- InGaZnO4 (P2/m), V_In-N_O complex, Ga and Zn ordered in rows, charge +2, on the In site with 6 O at 2.15 to 2.21 Å and the O site with 1 Ga at 1.94 Å and 3 In at 2.21 to 2.23 Å, atom: In with 6 O at 2.10 to 2.45 Å, 2.3 Å from the defect: HSE06 ΔSCF on r2SCAN geometries (remark: such values missed their lab check, which had only other elements) indium 3d core-electron binding energy minus its value at the same site in the defect-free lattice 1.27 eV, In 3d binding energy minus its site-averaged value in the defect-free lattice 1.24 eV